{"compound": "Al5Ga6InO18", "space_group": "No. 1", "method": "DFT-PBEsol", "median optical excitation energy [eV]": 10.02, "alloy formation enthalpy from the P61 parent compounds InGaO3 and AlGaO3 [meV atom⁻¹]": 8.151}